1. Li₂RbI₃ [P4̄m2]: r2SCAN+rVV10 magnetization M 0.00 μ_B/atom
2. RbPbF3 [Pnma]: HSE theoretical energy band gap 5.17 eV
3. Ta₃Ti₂Si₃ [P6₃/mcm]: r²SCAN volume 15.3 Å³ per atom
4. Cd₃K₂CsSb₃ [P6₃/mcm]: HSE theoretical smallest direct band-gap energy Eg,dir 0.81 eV